Calculated properties

Task: estimate the PBEsol+DMFT result for hexagonal Hf4MoN3 (P63/mmc).
Answer: maximum dynamically screened moment of a d shell in the paramagnetic state 0.391 Bohr magnetons, instantaneous d-shell moment (maximum over sites) 1.835 Bohr magnetons and QP mass enhancement 1.187